First-principles data

Formula	Symmetry	Case	Theory	Remark	Result
ordered Ba0.5Sr0.5PdP(11-20) slab	P-3m1, trigonal	slab thickness = 6.2 Å	PBEsol	-	N(E) within ~0.2 eV of EF 0.901 states/eV per atom
AgBa2LiP2(11-20) slab	P-6m2, hexagonal	slab thickness = 8.9 Å	N12	doubtful: it includes the strain energy of another functional's geometry	surface energy γ 0.67 J/m^2